Computed values

trigonal CaScNi2As2 (P-3m1); HSE03+SOC; mean density of states in a window of roughly ±0.2 eV centred on E_F 0.309 states/eV per atom
Sr2AsBr (R-3m), +3.6% biaxial strain in the (0001) plane; mBEEF; strain energy 16.66 meV per atom; ⟨σ_∥⟩ (tension positive) 2.217 GPa
hexagonal CsLiTe (P-6m2); DFT (LDA); m_e* 0.27 m₀
hexagonal NbW4VC6 (P-6m2); DFT-r2SCAN; atomic volume 10 Å³/atom
monoclinic PdAl3 (P21/m); DFT-r2SCAN; atomic volume 15 Å³/atom
SrP2O6 (P-31m); DFT-PBEsol; formation energy per atom -2.5 eV atom⁻¹; vs observed: SrP2O6 (phase not stated): formation enthalpy = -587.5 kcal/mol (derived from vapour pressure data, Knudsen effusion)
orthorhombic Li2HgSiSe2Te2 (Fmm2), +3.6% shear strain between [010] and [100]; DFT-r2SCAN; min. optical phonon freq. at Γ (imag. as negative) 20.82 1/cm
rhombohedral Ti2Ge3C5 (R3m); DFT-PBEsol (remark: doubtful); lattice contribution to the c-axis thermal conductivity at 300 K 35.88 W/(m·K)